First-principles data

CuAsF4 (Cmmm, No. 65) by PBEsol (remark: doubtful) → density of states within about 0.2 eV of the Fermi energy 0.416 states/eV per atom
SnSeN2S (I-4m2, No. 119), +1% [110] uniaxial strain by PBEsol → lattice parameter along the a axis 3.566 Å, unit-cell edge length c 12.17 Å, ρ 5.533 g/cm3, mean nearest-neighbour (NN) spacing 2.104 Å, minimum first-shell distance around S 2.503 Å, longest center-to-vertex distance in the S coordination polyhedron 2.540 Å
ordered Mg0.5Zn0.5Te (P-4m2, No. 115) by PBE → volume 32 Å^3/atom
Hg2Sn (Fm-3m, No. 225) by r2SCAN+rVV10 → formation enthalpy 0.1 eV atom⁻¹
Ge2Sc2O5 (P-3m1, No. 164) by rev-vdW-DF2 → volume 13 Å^3/atom
InGaS2, sheet, +2% biaxial strain in its plane by LDA → strain energy Es 6.867 meV/atom, average in-plane stress (tensile positive) 1.809 N/m
Ga3N2Sb (P3m1), +2.25% biaxial strain in the (0001) plane by rev-vdW-DF2 → volume 17 Å^3/atom
CoAgZn2 (P4/mmm, No. 123), ε_biax = -0.5% in the (001) plane by PBE → lattice parameter along the a axis 2.850 Å, unit-cell edge length c 6.876 Å, ρ 8.847 g/cm3, mean nearest-neighbour (NN) spacing 2.575 Å, minimum first-shell distance around Zn 2.494 Å, longest center-to-vertex distance in the Zn coordination polyhedron 2.938 Å